First-principles data

Hf2Si (dihafnium silicide) (space group I4/mcm), random substitution of hafnium by silicon, concentration 9% on the hafnium sublattice, 6.2 per 100 sites overall by PBEsol -> RMS atomic displacement from lattice sites 0.12 Å, largest principal strain against the perfect crystal at equal volume (in any cell, uncertain by up to 2 points) 0.5 %
gas-phase dissociative electron attachment e⁻ + TaCl5(NCMe) → TaCl4(NCMe)⁻ + Cl, NCMe: acetonitrile by r2SCAN-D4//ωB97X-D3(BJ) (remark: not checked against measurements) -> thermochemical threshold at 0 K 1.98 eV
reaction SiCl2Br⁺(g) → SiClBr(g) + Cl⁺(g) by ωB97M-V//ωB97X-D3(BJ) (remark: not checked against measurements) -> dissociation energy at 0 K 8.04 eV
vacant O site near the boundary between SiO2 and GaN(1-100), distance to interface 2 = 1.4 Å, in a-SiO2, Si coordination number 2 by TASK (remark: one site in one model; the same calculation in HSE06 missed its lab check) -> disproportionation energy U_eff for 2 D^q → D^(q+1) + D^(q−1), q = +1 -0.81 eV
H3O⁺-mediated acid hydrolysis of SiH3-Br at the silicon–bromine bond in aqueous media, microsolvated by 3 extra waters, 1 mol/L etchant, associative route by ωB97M-V/C-PCM//B3LYP-D4 (remark: this method missed its lab check; probably too high, as the hydronium must stay beside the bond) -> Gibbs free energy of the reactant complex relative to the separated reactants at 25 °C 38.4 kJ mol⁻¹, ΔG(INT) vs. separated reactants (adduct, 25 °C) 53.1 kJ mol⁻¹, ΔG(TS2, Si–Br cleavage + H transfer) vs. separated reactants at 25 °C 61.8 kJ mol⁻¹, free energy of the product complex with respect to the isolated reactants at 25 °C 47.4 kJ mol⁻¹
an isolated pair of neutral Tc atoms, lowest electronic state found, spin-unrestricted by scalar-relativistic Hartree-Fock (remark: unlike r2SCAN's) -> excess of α over β electrons at an interatomic distance of 0.4 Å 4, excess of α over β electrons at an interatomic distance of 0.45 Å 2, excess of α over β electrons at an interatomic distance of 0.8 Å 4, excess of α over β electrons at an interatomic distance of 1 Å 4, excess of α over β electrons at an interatomic distance of 1.1 Å 4, excess of α over β electrons at an interatomic distance of 1.6 Å 0.00
complexation reaction [Hf(OH)4(H2O)2] + CH4N2O ⇌ [Hf(CH4N2O)(OH)4(H2O)] + H2O in aqueous medium, ligand, in any protonation state: urea by r2SCAN-D4/SMD//B3LYP-D4 with no outer waters (remark: not checked against measurements, and ωB97M-V/SMD's mean absolute error on binding constants is 8.1 log units) -> logarithm of the equilibrium constant (log_10 K) at 25 °C 1.7
Y-doped wurtzite Al0.75Sc0.25N with Y on 12.5% of cation sites, zero external stress, single Al30Sc12Y6N48 SQS cell, concerted ferroelectric switching via layered hexagonal geometry by LDA (remark: the same calculation in r2SCAN+rVV10 missed its lab check; real films switch at far lower fields) -> homogeneous-switching coercive field from the path's steepest slope, forward 10.9 MV/cm, theoretical intrinsic coercivity from the steepest slope of the polarization-reversal path, backward 11.0 MV/cm
glassy In2O3, In atom (bonded to 5 O; 3.90 Å from the defect) at an O vacancy (charge +2; the missing O was bonded to 3 In; nearest metals In at 2.4 Å, In at 2.6 Å, In at 2.8 Å, In at 3.8 Å and In at 3.9 Å) by r²SCAN (remark: such values missed their lab check, which had only other elements; a learned potential made the glass) -> indium-115 quadrupolar coupling C_Q -299 MHz, quadrupolar asymmetry parameter η_Q 0.34
Ta adatom on Al/Ta-terminated D022 Al3Ta(112), non-reconstructed surface by RPBE + transition-state theory with r2SCAN vibrations (remark: the same calculation in r2SCAN missed its lab check on pure metals' adatoms; its lowest form is Ta on Al's site plus Al adatom; a lower path may exist; uses lower magnetic states in which it wasn't relaxed) -> log10 D_defect (cm²/s) at 300 °C, ⊥ [11-1] -20.5, log₁₀ δD (surface mass transport, cm³/s, 100 °C, across [11-1], stoichiometric) -56.9, log₁₀ δD (surface mass transport, cm³/s, 300 °C, across [11-1], stoichiometric) -40.4, log₁₀ δD (surface mass transport, cm³/s, 400 °C, across [11-1], stoichiometric) -35.8
gaseous CoO, name: cobalt monoxide by binary-encounter-Bethe (BEB) theory on Hartree-Fock orbitals with an ωB97M-V threshold (remark: not checked against measurements; Hartree-Fock's electronic state may differ from DFT's) -> k_ion (Maxwellian electrons, k_BT = 2 eV) 2.3e-16 m³/s, k_ion (Maxwellian electrons, k_BT = 3 eV) 1.4e-15 m³/s, k_ion (Maxwellian electrons, k_BT = 5 eV) 7.4e-15 m³/s, k_ion (Maxwellian electrons, k_BT = 10 eV) 3.3e-14 m³/s
gas-phase reaction Mo(cyclo[CH2CHCHCHCHCHCH])(CO)2 + Si(NH2)4 → MoH(cyclo[CH2CHCHCHCHCHCH])(NHSi(NH2)3)(CO)2, second reactant: a molecular model of an amino group; surface modeled: silicon nitride by ωB97X-D3(BJ) -> q_Hirshfeld(Mo) in the first reactant 0.37 e, reacting H-N bond distance in reactant 2 1.01 Å, Mayer's bond order for the reacting hydrogen-nitrogen bond in the second-listed reactant 0.95
gaseous TeF4, name: tellurium tetrafluoride by ωB97M-V//ωB97X-D3(BJ) -> EA_adiab 2.07 eV
a free-standing (001) film of 6 cation layers cut from monoclinic (P21/c) Hf0.5Zr0.5O2, Hf and Zr in alternate planes, bare by one-shot HSE06 on r2SCAN+rVV10 orbitals and geometries (remark: not checked against measurements) -> surface energy (mean of both faces) 1.54 J/m^2, total energy relative to the bulk m-phase (P21/c) 427.2 meV per cation, E(parent bulk) − E(monoclinic P21/c bulk) 0.1 meV per cation
Ta2Si (ditantalum silicide) (space group I4/mcm), off-center substitutional C at the Ta site by r2SCAN + defect scattering theory (remark: not checked against measurements; spin-orbit coupling would change it) -> orientationally averaged specific residual resistivity (dilute limit) 65.3 μΩ cm per at.%, Δρ_0,a/c in the dilute limit 74.1 μΩ cm per at.%, specific residual resistivity along the c axis (dilute limit) 47.8 μΩ cm per at.%
an antiparallel bilayer of CdBr2 on InSe midway between AbbA BaC and AbbA CbA stacking, sites lettered from the bottom, anions in capitals, strained to a common lattice by rev-vdW-DF2 (remark: not checked against measurements; sensitive to the choice of valence shells) -> total energy minus that of the AbbA BaC structure 14.04 meV per unit cell, interlayer separation measured between the facing planes of atoms 3.238 Å
Mo2Ni6P3 (space group Pmmn), structure optimized with r2SCAN, axes chosen so that b > c > a by HSE06 -> mean Fermi velocity v_F 2.70 ×10⁵ m/s
(Si2Ga)≡N• dangling bond near the Si3N4/polar Al0.25Ga0.75N interfaces, 1.4 Å into the amorphous Si3N4 from interface 1, the metal face, (0001), of Al0.25Ga0.75N against Si3N4, total charge 0, reaction: N• + H2 → N-H + H by RPBE + transition-state theory with a kT/h prefactor (remark: one path at one site in one model; not checked against measurements) -> order of magnitude, log10(k/s⁻¹), of the forward rate with zero-point vibrational energy correction at 125 °C 6.6, order of magnitude, log10(k/s⁻¹), of the forward rate with zero-point vibrational energy correction at 400 °C 9.4, log10(k_reverse [s⁻¹]) at 125 °C, incl. ZPE 10.3, log10(k_reverse [s⁻¹]) at 400 °C, incl. ZPE 11.6
beta-trisilicon tetranitride, N antisite on the Si site (NSi), net charge +2, electron spin 1/2, roughly Cs local symmetry by DD-PBE0 on HSE06 geometries -> net unpaired spin on all nitrogen atoms combined 0.98 electrons, net unpaired spin on all silicon atoms combined 0.02 electrons
gas-phase reaction Si(CF3)Cl3 → SiCl3 + CF3 by PBE0-D3(BJ) -> bond-breaking enthalpy at 298 K 326.9 kJ mol⁻¹, ΔS_rxn at 298 K and 1 bar 188 J/(mol K)
amorphous SiO2 bearing 4.1 OH groups per square nanometer, Cl atom (in Cl5Si2; bonded to Si; one of 5 alike) of the adsorbed product of the step O-H* + Si2Cl6 → O-Si(SiCl3)Cl2* + HCl (SiCl3 = trichlorosilyl), adsorption density 0.69 nm⁻² by PBEsol ΔSCF on r2SCAN+rVV10 geometries (remark: its lab check passed, but had no case like this; one small patch, and a learned potential made the glass; the surface is metastable, as it has a lower form; the product may have lower forms) -> Cl 2p3/2 binding energy (referenced to the vacuum level of the adsorbate-free surface, calibrated to one measured line) 205.77 eV
wurtzite aluminium nitride, Ni substitutional on Al (NiAl), N↑ − N↓ equivalent to 2 μB at q = +1 and 3 μB at q = 0 by r²SCAN (remark: such barriers missed their lab check, and real ones can be far lower) -> height of the crossing point above the initial-state minimum in the configuration coordinate diagram, hole capture at q = 0 0.07 eV
tetragonal (P42/nmc) phase of ZrO2 doped with Zn on 3.12% of cation sites, with 1.56% of the O sites vacant for charge compensation, fully relaxed Zr31ZnO63 supercell, one special quasi-random structure by r²SCAN (remark: the same calculation in r2SCAN+rVV10 missed its lab check) -> mean static dielectric constant at fixed strain 53.4, smallest eigenvalue of the static ε_r tensor at zero strain change 18.9, middle eigenvalue of the static dielectric tensor at fixed strain 68.1, highest principal static relative permittivity at constant strain 73.3
InGaZnO4 (indium gallium zinc oxide) (space group P2/m), vacancy–N defect pair (VO–NO), Ga and Zn ordered in rows, charge 0, spin 1/2, on the O site with 2 Ga and 2 Zn at a mean 1.99 Å and the O site with 2 Ga and 2 Zn at a mean 2.03 Å, about C1 symmetry, nucleus: In with 6 O at 2.14 to 2.22 Å, 3.6 Å from the atom with the most spin by r2SCAN on HSE06 geometries (remark: this charge is never the stable one; the sign means little, as η is near 1) -> quadrupolar coupling constant C_Q of ¹¹⁵In 144 MHz
the reaction WOCl2* → WOCl* + Cl* on Si-terminated tetragonal WSi2(112) by rev-vdW-DF2 (remark: this method puts whole depositions too far uphill) -> reaction energy with each species adsorbed separately -1.01 eV
SiCl2CH2CHCH2(a) → SiClCH2CHCH2(a) + Cl(a) on the Si-terminated (111) face of NiSi2 by rev-vdW-DF2 (remark: not checked against measurements) -> reaction energy with each species adsorbed separately -0.14 eV
Ni (space group Fm-3m), solute Ag on the (111) surface, unreconstructed, with the B step (close-packed, with a triangular microfacet), on the vicinal (332) surface with terraces 11.3 Å wide, one Ag per 7.3 Å of step, with Ag attached to the step as an adatom by PBEsol -> vertical distance above the unrelaxed step edge 0.14 Å, signed horizontal distance from the ideal, unrelaxed step edge (downhill positive) 2.22 Å, closest Ag-Ni contact 2.58 Å
fluorinated monoclinic HfO2(-111) surface with 18.3 F atoms per nm², one impact of a neutral 25 eV F atom, incident along the normal, on a line that passes 1.14 Å from F 1.0 Å above the top and 1.30 Å from Hf 0.5 Å below the top, slab at 0 K, at the moment of the greatest force on the projectile by r2SCAN molecular dynamics (remark: one trajectory, not a mean) -> net force on the projectile 19.7 eV/Å, projectile distance to the closest oxygen atom 1.35 Å, height of the topmost host atom minus that of the projectile 1.19 Å, projectile's kinetic energy 5.00 eV
C (carbon) (space group Fd-3m), under uniaxial compression along [111], all other stress components relaxed by RPBE -> true compressive stress at 29% compression 471.0 GPa, true compressive stress at 30% compression 410.4 GPa
amorphous 4:2:3 indium-gallium-zinc oxide, H atom (neighbours In at 1.83 Å (which has 5 O), In at 2.14 Å (5 O); nearest O at 2.48 and 2.49 Å) at interstitial H (charge -1; as H on metal; nearest metals In at 1.8 Å, In at 2.1 Å, Zn at 2.5 Å, Ga at 2.5 Å and Zn at 3.2 Å) by r²SCAN (remark: such values missed their lab check, which had only other elements; a learned potential made the glass; usually not the lowest form at this charge) -> ²H NMR quadrupolar coupling parameter C_Q 0.060 MHz, quadrupolar asymmetry parameter η_Q 0.02
bare Ru(0001), ordered monolayer of the carboxylic acid C9H18O2 (R-COOH → RCOO* + ½ H2, R = octyl), 5.29 molecules per nm², 1 per cell by rev-vdW-DF2 (remark: not checked against measurements) -> SAM formation energy per molecule vs the unfunctionalized surface and gas-phase precursor (negative if exothermic) -1.87 eV, reaction energy per unit area relative to the uncoated surface and gas-phase molecules (negative = favorable) -9.9 eV/nm², φ (uncoated substrate) 5.34 eV
tetragonal (P42/nmc) phase of HfO2 doped with Sc on 12.5% of cation sites, with 3.12% of the O sites vacant for charge compensation, fully relaxed Hf28Sc4O62 supercell, one special quasi-random structure by r²SCAN (remark: not checked against measurements; the tetragonal cell is distorted, and is tetragonal only on average) -> tr(ε_∞)/3 4.65